First-principles data

crystal  symmetry  method  shear modulus [GPa]  Young's modulus [GPa]
monoclinic Hg2GeTe2Se2  C2, no. 5  r²SCAN+rVV10  16  42
monoclinic Tb6Zr6N11  C2/m, no. 12  r2SCAN  131  320
cubic Mg4Re25  I-43m, no. 217  r2SCAN  108  291
Cu3Pb  P4/nmm  r2SCAN  17  48
triclinic Cd3SnSF6  P1, no. 1  r2SCAN  19  49
ilmenite-type KSbO3  -  r2SCAN  37  95
rhombohedral AgMoO3  R-3c, no. 167  r2SCAN  75  199
rhombohedral Sb2(TeO6)(SO4)2  R-3, no. 148  r2SCAN  40  87